DFT results

DFT-HSE06 predicts that a substitutional C impurity at the Al site paired with an interstitial H atom in corundum (alumina) (charge -1, spin 1/2, about C1 symmetry, nucleus: Al with 6 O at 1.84 to 2.13 Å, 3.08 Å from the atom with the most spin) (remark: this charge is never the stable one) has a ²⁷Al CQ of 5.19 MHz, an electric field gradient asymmetry parameter of 0.55, a Voronoi atomic spin population ρ of 0.004 electrons, a s-orbital spin population in the atom's PAW sphere of 0.001 electrons, a site-projected net spin of p character (PAW sphere) of 0.002 electrons and a d contribution to the site's PAW-sphere spin magnetisation of 0.001 electrons. DD-PBE0 on HSE06 geometries predicts that antisite N on the Al sublattice in wurtzite aluminum nitride (charge +3, spin 1/2, about Cs symmetry, nucleus: Al with 4 N at 1.88 to 1.91 Å, 3.37 Å from the atom with the most spin) has a ²⁷Al CQ of 2.26 MHz and a Voronoi atomic spin population ρ of -0.001 electrons.